DFT results

hybrid DFT (HSE06) gives AlZnAuTi (F-43m) a volume per atom of 15.9 Å3/atom.